At the r²SCAN+rVV10 level, Cs2UHfTe6 in Fm-3m, no. 225 shows a density ρ of 6.29 g/cc, a formation energy with respect to competing phases of 93 meV atom⁻¹, a cohesive energy per atom of 3.91 eV/atom and a DOS(EF) of 0.33 per eV per atom.